Simulation summary

formula	symmetry	theory	D_calc [g/cm3]	average nearest-neighbor distance ⟨dNN⟩ [Å]	a [Å]	b-axis length [Å]	c lattice constant [Å]	mean interatomic distance between selenium and its 3 nearest neighbouring atoms [Å]
ZrSnSe4	Cmmm, #65	GGA-PBEsol	5.504	2.641	8.928	9.082	3.913	2.670